Calculated properties

Zr2Pt7Au in C2/m, (001) surface | r2SCAN meta-GGA | vacuum work function 5.16 eV